Computed values

compound & space group & case & method & remark & result & measured \\
\hline
Ca2MgRuO6 & C2/m & Li substituting for Mg, 1 in 4 & SevenNet-0 (machine-learned potential) & - & substitutional energy 2.51 eV & - \\
ordered ScIn0.8Ga0.2(110) & P4/mmm & thickness t = 9.0 Å & r2SCAN meta-GGA & - & DOS within ~0.2 eV of EF 0.776 states/eV per atom & - \\
Pd4Au4Bi & I4/mmm & - & GGA-PBEsol & - & formation enthalpy -0.12 eV/atom & - \\
C15 TiCo2 & Fd-3m & Ce substituting for Ti, 1 in 8 & DFT-LDA & - & DOS within ~0.4 eV of EF 1.361 states/eV per atom & - \\
AgSb2Te4 & R-3m & isolated sheet, layer number N = 1 & r2SCAN meta-GGA & doubtful: it includes the strain energy of another functional's geometry & formation enthalpy -0.09 eV/atom & - \\
ordered Bi2Se1.5Te1.5 & Cm & - & r²SCAN50 & - & theoretical E_gap 2.09 eV & - \\
CaLa2CoBi & P4/mmm & neutral La vacancy, 30-atom cell & r²SCAN+rVV10 & - & DOS within ~0.4 eV of EF 0.543 states/eV per atom & - \\
ordered Ba0.5Sr0.5Cl2 & R-3m & O replacing Cl (OCl) (10-fold site), 1 out of 16 & HSE06 hybrid DFT & - & theoretical gap between the highest occupied and lowest unoccupied levels 3.743 eV; total spin moment ms of the cell 1 Bohr magnetons; highest spin moment of any atom 0.914 Bohr magnetons & - \\
La2Pd4AuSb3 & P-4m2 & - & GGA-PBEsol & - & cell length a 4.535 angstrom; unit-cell edge length c 10.54 angstrom & - \\
Ca2Cu3NiAs4 & P-4m2 & neutral vacant Cu site (VCu) (5-fold site), 30-atom cell, μi = μi(pure element) & DFT-LDA & doubtful: it includes the strain energy of another functional's geometry & formation energy 0.46 eV & - \\
MgHf2O5(010) & Cmcm & thickness t = 10.3 Å & r2SCAN meta-GGA & - & average nearest-neighbour interatomic distance 1.971 angstrom; slab thickness between the outermost nuclei 9.556 angstrom; smallest interatomic separation 1.861 angstrom & - \\
CdSnHg2Se4 & Pmn21 & - & r²SCAN+SOC & doubtful & hole effective mass mh* harmonically averaged over directions 0.905 m_0 & - \\
Ti2AlN MAX phase & - & - & PBEsol+DMFT & - & largest lasting magnetic moment of any d shell in the paramagnetic regime 0.087 Bohr magnetons; max. d-shell μ_inst 1.553 Bohr magnetons & - \\
CrFe3Ir4 & I4/mmm & - & r²SCAN+SOC & doubtful & DOS within ~0.2 eV of EF 0.873 states/eV per atom; highest spin moment of any atom 2.906 Bohr magnetons; largest orbital moment magnitude on any atom 0.081 Bohr magnetons & - \\
MgVN2(10-10) & R-3m & thickness t = 5.8 Å & GGA-PBEsol & - & theoretical E_gap 0.00 eV & - \\
zirconium dioxide (ZrO2) & C2/m & (010) face, thickness t = 16.3 Å & r2SCAN meta-GGA & - & surface energy per unit area 1.46 J/m² & ZrO2 (monoclinic, P21/c): mean surface energy = 1.9 J/m² (surface enthalpy, derived from calorimetric data) \\